{"formula": "a-InGaZnO (In:Ga:Zn = 5:1:3)", "case": "O atom (bonded to 1 In, 1 Ga and 2 Zn; to 1 Ga and 2 Zn without the defect; 2.74 Å from the defect) at an O vacancy holding one H (charge -1; as H on metal; the missing O was bonded to 2 In and 2 Zn; nearest metals In at 1.6 Å, In at 2.0 Å, Zn at 2.1 Å, Zn at 3.2 Å and Zn at 3.5 Å)", "xc": "r2SCAN", "remark": "not checked against measurements; a learned potential made the glass; metals trap two of the electrons, and in HSE06 such forms are almost never as stable as charge +1; without the cell's charged background, about 0.2 eV higher per unit of positive charge; with the core hole its sign may differ", "initial-state O 1s binding-energy shift (relative to its element's mean in the defect-free film) [eV]": 0.03, "initial-state O 1s binding-energy shift (relative to the same atom without the defect) [eV]": -0.43}
{"formula": "a-InGaZnO (In:Ga:Zn = 2:1:1)", "case": "O atom (neighbours Ga at 1.82 Å (which has 4 O), Zn at 2.08 Å (4 O), Zn at 2.09 Å (4 O), In at 2.26 Å (4 O); 2.1 Å from the defect) at an O vacancy (charge 0; the missing O was bonded to 1 In and 2 Ga; nearest metals In at 1.6 Å, Ga at 1.7 Å, Ga at 2.2 Å, Zn at 3.4 Å and Zn at 3.5 Å)", "xc": "r2SCAN", "remark": "not checked against measurements; a learned potential made the glass; with the core hole its sign may differ", "initial-state O 1s binding-energy shift (relative to its element's mean in the defect-free film) [eV]": 0.40, "initial-state O 1s binding-energy shift (relative to the same atom without the defect) [eV]": 0.35}